Computed values

rutile GeO2 [P42/mnm], W on Ge's site, charge +1, spin 1/2, about D2h symmetry, nucleus: W with 6 O at 1.92 to 1.94 Å, part of the defect and with the most spin by hybrid DFT (HSE06) (remark: transition-metal guests' couplings missed their lab check; much of the isotropic part may be the PAW potential's error; the PAW potential made test molecules' isotropic parts too large; the orbital term is left out, and may be large; the isotropic part lacks core polarization; in a test radical the isotropic part was over 25% off the all-electron value) => principal ¹⁸³W hyperfine value (smallest in size) -51.8 MHz, principal ¹⁸³W hyperfine value (middle in size) -57.9 MHz, principal ¹⁸³W hyperfine value (largest in size) -156 MHz
ordered Hf₀.₅Zr₀.₅O₂ [Pc], complex formed by tungsten replacing hafnium and an oxygen self-interstitial (W_Hf–Oᵢ), polar orthorhombic phase, Hf and Zr in alternate (001) planes, charge -2, spin 1, about C1 symmetry, nucleus: W with 7 O at 1.98 to 2.28 Å, part of the defect and with the most spin by hybrid DFT (HSE06) (remark: transition-metal guests' couplings missed their lab check; much of the isotropic part may be the PAW potential's error; the PAW potential made test molecules' isotropic parts too large; the orbital term is left out, and may be large; the isotropic part lacks core polarization; in a test radical the isotropic part was over 25% off the all-electron value) => principal ¹⁸³W hyperfine value (smallest in size) -133 MHz, principal ¹⁸³W hyperfine value (middle in size) -158 MHz, principal ¹⁸³W hyperfine value (largest in size) -164 MHz